Calculated properties

- two-atom system of uncharged Fe and Xe in free space, lowest electronic state found, head-on collision, by centre-of-mass energy: scalar-relativistic Hartree-Fock (remark: not checked against measurements) distance of closest approach (at 1000 eV) 0.624 Å, distance of closest approach (at 3000 eV) 0.4481 Å
- two-atom system of uncharged O and Co in free space, lowest electronic state found, head-on collision, by centre-of-mass energy: scalar-relativistic Hartree-Fock (remark: not checked against measurements) distance of closest approach (at 3000 eV) 0.2363 Å